crystal, space group, system, functional, remark, result
hexagonal Co2Nb, "P6_3/mmc, no. 194", "ε_[0001] = -0.5%, uniaxial", HSE06 hybrid DFT, -, density of states within about 0.4 eV of the Fermi level 0.444 states/eV per atom; spin polarisation near the Fermi level 7.98 %; largest spin moment on one atom 2.197 μB
trigonal ordered Sc0.5Ga0.5Y3N4, "P3m1, no. 156", fixed ScIn6GaN8 cell, HSE06 hybrid DFT, -, calculated smallest direct gap 3.235 eV; hole mass (harmonic mean over directions) 2.310 m_e; median energy of the optical transitions 7.337 eV
B2 TiRu, Pm-3m, -, DFT (PBEsol), without LO-TO splitting, highest zone-center phonon frequency 231 cm-1
Ta2Al3Ti2, R-3m, -, AM05, -, volume 16.2 Å³/atom
monoclinic PtRh6, "C2/m, no. 12", "ε_[010] = +1.6%, uniaxial", GFN1-xTB (tight binding), -, "energy relative to the unstrained cell 2.219 meV/atom; uniaxial stress, positive in tension 2.610 GPa"
orthorhombic O9Sr3Ti2Zr, "Cmmm, no. 65", 6 GPa, vdW-DF3-opt1, -, hole mass (harmonic mean over directions) 1.299 m_e
tetragonal Mn4RuZr5, "P4/mmm, no. 123", -, DFT (PBEsol), -, volume 15.9 Å³/atom
trigonal ordered Cd0.125Mg0.375Zn0.5Se, "P3m1, no. 156", -, HSE06 hybrid DFT, -, density 4.469 g/cm³; mean distance to the nearest neighbour 2.509 Å; lattice constant a 4.129 Å; lattice constant c 27.14 Å; mean distance from the Mg site to its 4 nearest neighbours 2.556 Å
monoclinic Ba2Bi2O7, "C2/m, no. 12", "biaxial ε∥ = -2.4%, (010) plane", DFT (PBEsol), doubtful, hole mass (harmonic mean over directions) 1.908 m_e
orthorhombic ordered K0.5Na0.5TaO3, "Amm2, no. 38", 10 GPa, DFT (PBEsol), without LO-TO splitting, highest zone-center phonon frequency 945 cm-1
Mn2Pd3Ni, C2/m, -0.8% uniaxial strain along [010], PBEsol+DMFT, -, largest lasting moment of a d shell in the paramagnet 4.007 μB; largest instantaneous moment of a d shell 4.091 μB
tetragonal Hg2Te7Zn5, "I-4m2, no. 119", -, r2SCAN meta-GGA, -, mean electron effective mass 0.08 m_e